AgB3O5 (Pna21)
functional: r²SCAN
silver phonon band centre: 89 cm⁻¹
boron phonon band centre: 865 cm⁻¹
oxygen phonon band centre: 597 cm⁻¹

Cu2HgSnTe4 (I-42m)
functional: r²SCAN+rVV10
copper phonon band centre: 124 cm⁻¹
mercury phonon band centre: 61 cm⁻¹
tin phonon band centre: 127 cm⁻¹
tellurium phonon band centre: 114 cm⁻¹

Cd3ZnSe4 (P-43m)
functional: r²SCAN+rVV10
cadmium phonon band centre: 101 cm⁻¹
zinc phonon band centre: 140 cm⁻¹
selenium phonon band centre: 152 cm⁻¹

Li2UO4 (Pnma)
functional: r²SCAN
lithium phonon band centre: 355 cm⁻¹
uranium phonon band centre: 158 cm⁻¹
oxygen phonon band centre: 385 cm⁻¹

Na2ZnSi2O6 (Fdd2)
functional: r²SCAN
sodium phonon band centre: 192 cm⁻¹
zinc phonon band centre: 193 cm⁻¹
silicon phonon band centre: 590 cm⁻¹
oxygen phonon band centre: 498 cm⁻¹

CsNiF3 (cesium nickel fluoride) (R-3m)
functional: r²SCAN+U
cesium phonon band centre: 74 cm⁻¹
nickel phonon band centre: 227 cm⁻¹
fluorine phonon band centre: 268 cm⁻¹

Sr3PbNiO6 (R-3c)
functional: r²SCAN+U
strontium phonon band centre: 143 cm⁻¹
lead phonon band centre: 136 cm⁻¹
nickel phonon band centre: 236 cm⁻¹
oxygen phonon band centre: 357 cm⁻¹

LaIr2B2C (I4/mmm)
functional: r²SCAN
lanthanum phonon band centre: 114 cm⁻¹
iridium phonon band centre: 136 cm⁻¹
boron phonon band centre: 531 cm⁻¹
carbon phonon band centre: 578 cm⁻¹

TiW7 (P4/mmm)
functional: r²SCAN
titanium phonon band centre: 287 cm⁻¹
tungsten phonon band centre: 163 cm⁻¹

NASICON-type TlZr2(PO4)3
functional: r²SCAN
thallium phonon band centre: 38 cm⁻¹
zirconium phonon band centre: 233 cm⁻¹
phosphorus phonon band centre: 652 cm⁻¹
oxygen phonon band centre: 492 cm⁻¹

HfZr2Ni4Bi2Sb2 (I-42m)
functional: r²SCAN
hafnium phonon band centre: 123 cm⁻¹
zirconium phonon band centre: 181 cm⁻¹
nickel phonon band centre: 196 cm⁻¹
bismuth phonon band centre: 103 cm⁻¹
antimony phonon band centre: 146 cm⁻¹

CaSe2O5 (Pbcn)
functional: r²SCAN
calcium phonon band centre: 225 cm⁻¹
selenium phonon band centre: 241 cm⁻¹
oxygen phonon band centre: 411 cm⁻¹

ZnNiFe4O8 (R3m)
functional: r²SCAN+U
zinc phonon band centre: 192 cm⁻¹
nickel phonon band centre: 232 cm⁻¹
iron phonon band centre: 252 cm⁻¹
oxygen phonon band centre: 446 cm⁻¹

LaRh2O6 (P-31m)
functional: r²SCAN
arithmetic mean of the phonon frequencies: 344 cm⁻¹
first-moment Debye temperature: 659 K
largest gap in the phonon spectrum: 42 cm⁻¹
vibrational zero-point energy: 63.9 meV/atom
specific heat cv at 298 K: 0.395 J/g·K

CrBr3 (chromium tribromide) (R-3)
functional: r²SCAN+U+rVV10
chromium phonon band centre: 236 cm⁻¹
bromine phonon band centre: 126 cm⁻¹

CaAu2F8 (P4/mcc)
functional: r²SCAN
calcium phonon band centre: 219 cm⁻¹
gold phonon band centre: 145 cm⁻¹
fluorine phonon band centre: 312 cm⁻¹

rock-salt gallium telluride (Fm-3m)
functional: r²SCAN
gallium phonon band centre: 95 cm⁻¹
tellurium phonon band centre: 88 cm⁻¹

FeInF6 (P-31c)
functional: r²SCAN+U
iron phonon band centre: 281 cm⁻¹
indium phonon band centre: 179 cm⁻¹
fluorine phonon band centre: 299 cm⁻¹

WMo3Te4S4 (P-6m2)
functional: r²SCAN+rVV10
arithmetic mean of the phonon frequencies: 216 cm⁻¹
first-moment Debye temperature: 414 K
largest gap in the phonon spectrum: 29 cm⁻¹
vibrational zero-point energy: 40.1 meV/atom
specific heat cv at 298 K: 0.243 J/g·K

Ca3MoO6 (P21/c)
functional: r²SCAN
calcium phonon band centre: 218 cm⁻¹
molybdenum phonon band centre: 258 cm⁻¹
oxygen phonon band centre: 405 cm⁻¹

BaBiO2Cl (Cmcm)
functional: r²SCAN
barium phonon band centre: 100 cm⁻¹
bismuth phonon band centre: 117 cm⁻¹
oxygen phonon band centre: 379 cm⁻¹
chlorine phonon band centre: 111 cm⁻¹

CoGe2 (cobalt digermanide) (I4/mcm)
functional: r²SCAN
cobalt phonon band centre: 181 cm⁻¹
germanium phonon band centre: 159 cm⁻¹

SrAu3In3 (Pmmn)
functional: r²SCAN
strontium phonon band centre: 89 cm⁻¹
gold phonon band centre: 73 cm⁻¹
indium phonon band centre: 105 cm⁻¹

YAcO2Se (P4mm)
functional: r²SCAN
yttrium phonon band centre: 192 cm⁻¹
actinium phonon band centre: 102 cm⁻¹
oxygen phonon band centre: 378 cm⁻¹
selenium phonon band centre: 124 cm⁻¹